1. Ag2InAlSe4 (space group I-4): Boltzmann equation in r2SCAN r2SCAN BTE coherent share of κ_lat at 300 K 16.46 %, ratio of largest to smallest principal lattice thermal conductivity at 300 K from the phonon Boltzmann equation at the r²SCAN level 1.17, smallest eigenvalue of the κ_L tensor at 300 K (r2SCAN-BTE) 0.58 W m⁻¹ K⁻¹, r2SCAN BTE mode-averaged phonon linewidth normalized by frequency at 300 K 5.27 %, average lattice thermal conductivity at 300 K from the Boltzmann transport equation with r2SCAN 0.65 W m⁻¹ K⁻¹, direction-averaged κ_L (r2SCAN, 300 K, 20 nm grains) 0.403 W m⁻¹ K⁻¹
2. hexagonal Si2W (space group P6222): Boltzmann equation in r2SCAN r2SCAN BTE coherent share of κ_lat at 300 K 2.00 %, ratio of the largest to the smallest principal lattice thermal conductivity at 300 K calculated with r2SCAN 1.42, lattice thermal conductivity along the least conductive direction at 300 K (r2SCAN) 12.61 W m⁻¹ K⁻¹, average frequency-normalised phonon broadening at 300 K at the r2SCAN level 0.7 %, average lattice thermal conductivity at 300 K from the Boltzmann transport equation with r2SCAN 14.37 W m⁻¹ K⁻¹ [measured: Si2W (I4/mmm): thermal conductivity = 46 W/(m K) (298 K)]
3. Ba4In2Te2Se5 (space group P4/mbm): Boltzmann equation in r2SCAN r2SCAN BTE coherent share of κ_lat at 300 K 14.10 %, ratio of largest to smallest principal lattice thermal conductivity at 300 K from the phonon Boltzmann equation at the r²SCAN level 1.02, smallest eigenvalue of the κ_L tensor at 300 K (r2SCAN-BTE) 0.83 W m⁻¹ K⁻¹, r2SCAN BTE mode-averaged phonon linewidth normalized by frequency at 300 K 2.18 %, average lattice thermal conductivity at 300 K from the Boltzmann transport equation with r2SCAN 0.84 W m⁻¹ K⁻¹
4. GaS6Y3 (space group Cmc21): Boltzmann equation in r2SCAN+rVV10 r2SCAN BTE coherent share of κ_lat at 300 K 6.12 %, ratio of largest to smallest principal lattice thermal conductivity at 300 K from the phonon Boltzmann equation at the r²SCAN level 1.39, smallest eigenvalue of the κ_L tensor at 300 K (r2SCAN-BTE) 3.24 W m⁻¹ K⁻¹, r2SCAN BTE mode-averaged phonon linewidth normalized by frequency at 300 K 1.39 %, average lattice thermal conductivity at 300 K from the Boltzmann transport equation with r2SCAN 4.07 W m⁻¹ K⁻¹
5. Ba3In3N5 (space group C2/c): Boltzmann equation in r2SCAN r2SCAN BTE coherent share of κ_lat at 300 K 34.98 %, average frequency-normalised phonon broadening at 300 K at the r2SCAN level 3.1 %
6. wolframite-type MgO4W (space group P2/c): Boltzmann equation in r2SCAN r2SCAN BTE coherent share of κ_lat at 300 K 4.55 %, ratio of largest to smallest principal lattice thermal conductivity at 300 K from the phonon Boltzmann equation at the r²SCAN level 1.95, lattice thermal conductivity along the least conductive direction at 300 K (r2SCAN) 5.27 W m⁻¹ K⁻¹, r2SCAN BTE mode-averaged phonon linewidth normalized by frequency at 300 K 1.60 %, average lattice thermal conductivity at 300 K from the Boltzmann transport equation with r2SCAN 7.44 W m⁻¹ K⁻¹
7. GeNa2O4Zn (space group Pc): Boltzmann equation in r2SCAN r2SCAN BTE coherent share of κ_lat at 300 K 5.67 %, ratio of the largest to the smallest principal lattice thermal conductivity at 300 K calculated with r2SCAN 1.48, lattice thermal conductivity along the least conductive direction at 300 K (r2SCAN) 5.14 W m⁻¹ K⁻¹, average frequency-normalised phonon broadening at 300 K at the r2SCAN level 2.3 %, average lattice thermal conductivity at 300 K from the Boltzmann transport equation with r2SCAN 6.38 W m⁻¹ K⁻¹
8. Ca4O6Si (space group R-3c): Boltzmann equation in r2SCAN r2SCAN BTE coherent share of κ_lat at 300 K 11.98 %, ratio of largest to smallest principal lattice thermal conductivity at 300 K from the phonon Boltzmann equation at the r²SCAN level 1.36, smallest eigenvalue of the κ_L tensor at 300 K (r2SCAN-BTE) 5.53 W m⁻¹ K⁻¹, r2SCAN BTE mode-averaged phonon linewidth normalized by frequency at 300 K 1.88 %, r2SCAN direction-averaged lattice thermal conductivity κ_L at 300 K 6.19 W m⁻¹ K⁻¹
9. stannite Cu2SiTe4Zn: Boltzmann equation in r2SCAN r2SCAN BTE coherent share of κ_lat at 300 K 1.37 %, ratio of largest to smallest principal lattice thermal conductivity at 300 K from the phonon Boltzmann equation at the r²SCAN level 1.27, smallest eigenvalue of the κ_L tensor at 300 K (r2SCAN-BTE) 7.32 W m⁻¹ K⁻¹, average frequency-normalised phonon broadening at 300 K at the r2SCAN level 1.0 %, average lattice thermal conductivity at 300 K from the Boltzmann transport equation with r2SCAN 8.63 W m⁻¹ K⁻¹
10. Cu2GaInSe4 (space group I-4): Boltzmann equation in r2SCAN r2SCAN BTE coherent share of κ_lat at 300 K 2.00 %, ratio of the largest to the smallest principal lattice thermal conductivity at 300 K calculated with r2SCAN 1.02, lattice thermal conductivity along the least conductive direction at 300 K (r2SCAN) 6.41 W m⁻¹ K⁻¹, average frequency-normalised phonon broadening at 300 K at the r2SCAN level 2.4 %, average lattice thermal conductivity at 300 K from the Boltzmann transport equation with r2SCAN 6.47 W m⁻¹ K⁻¹
11. La4O4SSe2 (space group Amm2): Boltzmann equation in r2SCAN r2SCAN BTE coherent share of κ_lat at 300 K 5.82 %, ratio of largest to smallest principal lattice thermal conductivity at 300 K from the phonon Boltzmann equation at the r²SCAN level 2.60, smallest eigenvalue of the κ_L tensor at 300 K (r2SCAN-BTE) 2.16 W m⁻¹ K⁻¹, average frequency-normalised phonon broadening at 300 K at the r2SCAN level 2.1 %, r2SCAN direction-averaged lattice thermal conductivity κ_L at 300 K 3.92 W m⁻¹ K⁻¹
12. SSe3Zn4 (space group R3m): Boltzmann equation in r2SCAN+rVV10 r2SCAN BTE coherent share of κ_lat at 300 K 1.63 %, ratio of largest to smallest principal lattice thermal conductivity at 300 K from the phonon Boltzmann equation at the r²SCAN level 1.12, smallest eigenvalue of the κ_L tensor at 300 K (r2SCAN-BTE) 14.90 W m⁻¹ K⁻¹, r2SCAN BTE mode-averaged phonon linewidth normalized by frequency at 300 K 1.40 %, average lattice thermal conductivity at 300 K from the Boltzmann transport equation with r2SCAN 16.08 W m⁻¹ K⁻¹
13. As4CdMgSn2 (space group I-4): Boltzmann equation in r2SCAN+rVV10 r2SCAN BTE coherent share of κ_lat at 300 K 0.85 %, ratio of largest to smallest principal lattice thermal conductivity at 300 K from the phonon Boltzmann equation at the r²SCAN level 1.04, smallest eigenvalue of the κ_L tensor at 300 K (r2SCAN-BTE) 7.31 W m⁻¹ K⁻¹, r2SCAN BTE mode-averaged phonon linewidth normalized by frequency at 300 K 0.97 %, average lattice thermal conductivity at 300 K from the Boltzmann transport equation with r2SCAN 7.52 W m⁻¹ K⁻¹
14. orthorhombic GeMgN2: Boltzmann equation in r2SCAN r2SCAN BTE coherent share of κ_lat at 300 K 0.00 %, ratio of largest to smallest principal lattice thermal conductivity at 300 K from the phonon Boltzmann equation at the r²SCAN level 1.08, lattice thermal conductivity along the least conductive direction at 300 K (r2SCAN) 62.6 W m⁻¹ K⁻¹, r2SCAN BTE mode-averaged phonon linewidth normalized by frequency at 300 K 0.40 %, average lattice thermal conductivity at 300 K from the Boltzmann transport equation with r2SCAN 65.40 W m⁻¹ K⁻¹
15. orthorhombic SiSr2: Boltzmann equation in r2SCAN r2SCAN BTE coherent share of κ_lat at 300 K 9.00 %, ratio of the largest to the smallest principal lattice thermal conductivity at 300 K calculated with r2SCAN 1.18, lattice thermal conductivity along the least conductive direction at 300 K (r2SCAN) 1.40 W m⁻¹ K⁻¹, average frequency-normalised phonon broadening at 300 K at the r2SCAN level 2.2 %, average lattice thermal conductivity at 300 K from the Boltzmann transport equation with r2SCAN 1.53 W m⁻¹ K⁻¹
16. AgAlS4Zn2 (space group I-42m): Boltzmann equation in r2SCAN r2SCAN BTE coherent share of κ_lat at 300 K 2.32 %, ratio of largest to smallest principal lattice thermal conductivity at 300 K from the phonon Boltzmann equation at the r²SCAN level 1.31, smallest eigenvalue of the κ_L tensor at 300 K (r2SCAN-BTE) 3.56 W m⁻¹ K⁻¹, r2SCAN BTE mode-averaged phonon linewidth normalized by frequency at 300 K 2.03 %, r2SCAN direction-averaged lattice thermal conductivity κ_L at 300 K 4.3 W m⁻¹ K⁻¹
17. Ac3O6Tl (space group Cmc21): Boltzmann equation in r2SCAN r2SCAN BTE coherent share of κ_lat at 300 K 9.91 %, ratio of the largest to the smallest principal lattice thermal conductivity at 300 K calculated with r2SCAN 1.53, lattice thermal conductivity along the least conductive direction at 300 K (r2SCAN) 2.41 W m⁻¹ K⁻¹, average frequency-normalised phonon broadening at 300 K at the r2SCAN level 2.6 %, average lattice thermal conductivity at 300 K from the Boltzmann transport equation with r2SCAN 2.85 W m⁻¹ K⁻¹
18. Ba3O5Si (space group I4/mcm): Boltzmann equation in r2SCAN r2SCAN BTE coherent share of κ_lat at 300 K 29.00 %, ratio of largest to smallest principal lattice thermal conductivity at 300 K from the phonon Boltzmann equation at the r²SCAN level 1.08, smallest eigenvalue of the κ_L tensor at 300 K (r2SCAN-BTE) 1.30 W m⁻¹ K⁻¹, average frequency-normalised phonon broadening at 300 K at the r2SCAN level 6.1 %, average lattice thermal conductivity at 300 K from the Boltzmann transport equation with r2SCAN 1.37 W m⁻¹ K⁻¹
19. Ba2Mg2Sb3 (space group C2/m): Boltzmann equation in r2SCAN+rVV10 r2SCAN BTE coherent share of κ_lat at 300 K 5.08 %, r2SCAN+rVV10 anisotropy ratio (max/min) of the lattice thermal conductivity at 300 K 1.45, lattice thermal conductivity along the least conductive direction at 300 K (dispersion-corrected r2SCAN) 2.00 W m⁻¹ K⁻¹, mean relative phonon linewidth at 300 K (dispersion-corrected r2SCAN) 1.2 %, average lattice thermal conductivity at 300 K from the Boltzmann transport equation with r2SCAN 2.40 W m⁻¹ K⁻¹
20. CuPt-ordered InGaP2 (space group R3m): Boltzmann equation in r2SCAN r2SCAN BTE coherent share of κ_lat at 300 K 0.00 %, ratio of the largest to the smallest principal lattice thermal conductivity at 300 K calculated with r2SCAN 1.08, lattice thermal conductivity along the least conductive direction at 300 K (r2SCAN) 42.45 W m⁻¹ K⁻¹, average frequency-normalised phonon broadening at 300 K at the r2SCAN level 0.5 %, average lattice thermal conductivity at 300 K from the Boltzmann transport equation with r2SCAN 44.64 W m⁻¹ K⁻¹
21. CeO8Th3 (space group R-3m): Boltzmann equation in r2SCAN r2SCAN BTE coherent share of κ_lat at 300 K 8.65 %, ratio of largest to smallest principal lattice thermal conductivity at 300 K from the phonon Boltzmann equation at the r²SCAN level 1.12, smallest eigenvalue of the κ_L tensor at 300 K (r2SCAN-BTE) 9.32 W m⁻¹ K⁻¹, r2SCAN BTE mode-averaged phonon linewidth normalized by frequency at 300 K 2.17 %, r2SCAN direction-averaged lattice thermal conductivity κ_L at 300 K 10.08 W m⁻¹ K⁻¹
22. As4Rb2SiZn3 (space group C222): Boltzmann equation in r2SCAN+rVV10 r2SCAN BTE coherent share of κ_lat at 300 K 10.72 %, ratio of largest to smallest principal lattice thermal conductivity at 300 K from the phonon Boltzmann equation at the r²SCAN level 2.36, smallest eigenvalue of the κ_L tensor at 300 K (r2SCAN-BTE) 0.88 W m⁻¹ K⁻¹, r2SCAN BTE mode-averaged phonon linewidth normalized by frequency at 300 K 2.82 %, average lattice thermal conductivity at 300 K from the Boltzmann transport equation with r2SCAN 1.68 W m⁻¹ K⁻¹
23. Zn3InGaO6 (space group R3m): Boltzmann equation in r2SCAN r2SCAN BTE coherent share of κ_lat at 300 K 1.02 %, ratio of largest to smallest principal lattice thermal conductivity at 300 K from the phonon Boltzmann equation at the r²SCAN level 1.95, smallest eigenvalue of the κ_L tensor at 300 K (r2SCAN-BTE) 14.24 W m⁻¹ K⁻¹, r2SCAN BTE mode-averaged phonon linewidth normalized by frequency at 300 K 1.22 %, r2SCAN direction-averaged lattice thermal conductivity κ_L at 300 K 23.26 W m⁻¹ K⁻¹
24. MgBeTe2 (space group I-42d): Boltzmann equation in r2SCAN r2SCAN BTE coherent share of κ_lat at 300 K 0.70 %, ratio of the largest to the smallest principal lattice thermal conductivity at 300 K calculated with r2SCAN 1.14, lattice thermal conductivity along the least conductive direction at 300 K (r2SCAN) 14.62 W m⁻¹ K⁻¹, average frequency-normalised phonon broadening at 300 K at the r2SCAN level 0.5 %, average lattice thermal conductivity at 300 K from the Boltzmann transport equation with r2SCAN 16.03 W m⁻¹ K⁻¹
25. S3Sr2Zn (space group Pnma): Boltzmann equation in r2SCAN+rVV10 r2SCAN BTE coherent share of κ_lat at 300 K 8.08 %, ratio of largest to smallest principal lattice thermal conductivity at 300 K from the phonon Boltzmann equation at the r²SCAN level 2.09, smallest eigenvalue of the κ_L tensor at 300 K (r2SCAN-BTE) 1.71 W m⁻¹ K⁻¹, r2SCAN BTE mode-averaged phonon linewidth normalized by frequency at 300 K 1.76 %, average lattice thermal conductivity at 300 K from the Boltzmann transport equation with r2SCAN 2.44 W m⁻¹ K⁻¹
26. As2GeMg (space group I-42d): Boltzmann equation in r2SCAN+rVV10 r2SCAN BTE coherent share of κ_lat at 300 K 1.03 %, ratio of largest to smallest principal lattice thermal conductivity at 300 K from the phonon Boltzmann equation at the r²SCAN level 1.12, smallest eigenvalue of the κ_L tensor at 300 K (r2SCAN-BTE) 14.24 W m⁻¹ K⁻¹, r2SCAN BTE mode-averaged phonon linewidth normalized by frequency at 300 K 0.64 %, mean phonon thermal conductivity κ_ph at 300 K calculated using r2SCAN with van der Waals corrections 14.8 W m⁻¹ K⁻¹
27. Ga2Si2O7 (space group P21/c): Boltzmann equation in r2SCAN r2SCAN BTE coherent share of κ_lat at 300 K 3.67 %, ratio of largest to smallest principal lattice thermal conductivity at 300 K from the phonon Boltzmann equation at the r²SCAN level 1.33, smallest eigenvalue of the κ_L tensor at 300 K (r2SCAN-BTE) 8.67 W m⁻¹ K⁻¹, r2SCAN BTE mode-averaged phonon linewidth normalized by frequency at 300 K 1.48 %, average lattice thermal conductivity at 300 K from the Boltzmann transport equation with r2SCAN 10.22 W m⁻¹ K⁻¹, direction-averaged κ_L (r2SCAN, 300 K, 50 nm grains) 4.5 W m⁻¹ K⁻¹
28. CdCu2GeSSe3 (space group Cm): Boltzmann equation in r2SCAN r2SCAN BTE coherent share of κ_lat at 300 K 2.60 %, ratio of largest to smallest principal lattice thermal conductivity at 300 K from the phonon Boltzmann equation at the r²SCAN level 1.21, smallest eigenvalue of the κ_L tensor at 300 K (r2SCAN-BTE) 3.64 W m⁻¹ K⁻¹, r2SCAN BTE mode-averaged phonon linewidth normalized by frequency at 300 K 3.57 %, r2SCAN direction-averaged lattice thermal conductivity κ_L at 300 K 3.99 W m⁻¹ K⁻¹
29. SnW2O8 (space group P2/c): Boltzmann equation in r2SCAN r2SCAN BTE coherent share of κ_lat at 300 K 3.44 %, ratio of largest to smallest principal lattice thermal conductivity at 300 K from the phonon Boltzmann equation at the r²SCAN level 1.42, smallest eigenvalue of the κ_L tensor at 300 K (r2SCAN-BTE) 7.73 W m⁻¹ K⁻¹, r2SCAN BTE mode-averaged phonon linewidth normalized by frequency at 300 K 1.35 %, average lattice thermal conductivity at 300 K from the Boltzmann transport equation with r2SCAN 9.05 W m⁻¹ K⁻¹
30. CuCd2GaS4 (space group Cm): Boltzmann equation in r2SCAN r2SCAN BTE coherent share of κ_lat at 300 K 4.93 %, ratio of the largest to the smallest principal lattice thermal conductivity at 300 K calculated with r2SCAN 1.61, lattice thermal conductivity along the least conductive direction at 300 K (r2SCAN) 1.89 W m⁻¹ K⁻¹, average frequency-normalised phonon broadening at 300 K at the r2SCAN level 4.3 %, average lattice thermal conductivity at 300 K from the Boltzmann transport equation with r2SCAN 2.47 W m⁻¹ K⁻¹
31. pyrite-type CdS2 (space group Pa-3): Boltzmann equation in r2SCAN r2SCAN BTE coherent share of κ_lat at 300 K 6.59 %, ratio of largest to smallest principal lattice thermal conductivity at 300 K from the phonon Boltzmann equation at the r²SCAN level 1.00, smallest eigenvalue of the κ_L tensor at 300 K (r2SCAN-BTE) 2.84 W m⁻¹ K⁻¹, r2SCAN BTE mode-averaged phonon linewidth normalized by frequency at 300 K 4.65 %, average lattice thermal conductivity at 300 K from the Boltzmann transport equation with r2SCAN 2.84 W m⁻¹ K⁻¹
32. In4Sb2SeSn (space group I-42m): Boltzmann equation in r2SCAN+rVV10 r2SCAN BTE coherent share of κ_lat at 300 K 1.69 %, r2SCAN BTE mode-averaged phonon linewidth normalized by frequency at 300 K 1.59 %